Simulation summary

PBEsol predicts that MoRu2Co (P4/mmm) (remark: without LO-TO splitting) has a maximum zone-center phonon frequency (no LO-TO splitting) of 201 cm^-1.
SevenNet-0 (machine-learned potential) gives ordered Ba2Mg0.5Cd0.5 (P4/mmm) (remark: without LO-TO splitting) a maximum zone-center phonon frequency (no LO-TO splitting) of 147 cm^-1.
r²SCAN predicts that LiScNiSi (F-43m) (remark: without LO-TO splitting) has a maximum zone-center phonon frequency (no LO-TO splitting) of 456 cm^-1.
PBEsol predicts that Ta2Si3C5 (P3m1) (-2.25% strain along the [0001] axis, no transverse cell relaxation) (remark: without LO-TO splitting) has a maximum zone-center phonon frequency (no LO-TO splitting) of 835 cm^-1.